| compound | space group | system | functional | average displacement of first-nearest-neighbor atoms away from the defect site [angstrom] | maximum host-atom displacement [angstrom] |
|---|---|---|---|---|---|
| HgZnTe<sub>2</sub> | P3m1, #156 | neutral V<sub>Hg</sub> defect, 36-atom cell | PBEsol | -0.335 | 0.381 |
| Al<sub>3</sub>P<sub>2</sub>As | P3m1, #156 | neutral Al<sub>P</sub> defect (site 2 of 2), under -1.2% of biaxial strain in the (0001) plane ({111} on the underlying cubic axes), 24-atom cell | PBEsol | 0.160 | 0.256 |
| Al<sub>3</sub>GaSb<sub>3</sub>Bi | Pmm2, #25 | neutral Sb<sub>Ga</sub> defect, 32-atom cell | PBEsol | 0.257 | 0.270 |
| IrCoSi<sub>2</sub> | P2<sub>1</sub>, #4 | neutral V<sub>Ir</sub> defect, 32-atom cell | PBEsol | -0.089 | 0.217 |
| MnNiP | P-62m | neutral Ni vacancy, 27-atom cell | PBEsol | -0.092 | 0.121 |
| WMoTe4 | P-6m2 | neutral Te-on-Mo antisite, 24-atom cell | rev-vdW-DF2 | 0.288 | 0.658 |
| L12 Ni<sub>3</sub>In | - | neutral V<sub>Ni</sub> defect, 32-atom cell | PBE | -0.001 | 0.133 |
| SiGe | Pm, #6 | neutral Si<sub>Ge</sub> defect (site 3 of 4), 32-atom cell | PBEsol | -0.038 | 0.041 |
| wurtzite aluminum nitride | P6<sub>3</sub>mc, #186 | neutral V<sub>N</sub> defect, under +1% of biaxial strain in the (0001) plane, 36-atom cell | PBEsol | -0.027 | 0.045 |
| GaAlN<sub>2</sub> | Cm, #8 | neutral Ga<sub>Al</sub> defect (site 3 of 3), 48-atom cell | PBE | 0.055 | 0.060 |
| K<sub>3</sub>Ta<sub>2</sub>NbO<sub>9</sub> | P4/mmm, #123 | neutral V<sub>Ta</sub> defect, 30-atom cell | PBEsol | 0.077 | 0.131 |
| YCu | Pm-3m, #221 | neutral Cu<sub>Y</sub> defect, 32-atom cell | r²SCAN | 0.073 | 0.395 |
| trigonal selenium | - | neutral V<sub>Se</sub> defect, 27-atom cell | PBE+D3(BJ) | -0.216 | 0.257 |
| magnesium orthosilicate | Fd-3m, #227 | neutral V<sub>Mg</sub> defect, 28-atom cell | PBE | 0.096 | 0.138 |
| Zr<sub>2</sub>In<sub>3</sub>Al<sub>3</sub> | P-4m2, #115 | neutral V<sub>Al</sub> defect (next to 4 Al, 4 In and 4 Zr), 32-atom cell | PBE | -0.032 | 0.168 |
| Y₄SeSTe₄ | Imm2 | neutral Se-on-Te antisite (5-fold site), cell size N_atoms = 30 | r²SCAN | -0.107 | 0.429 |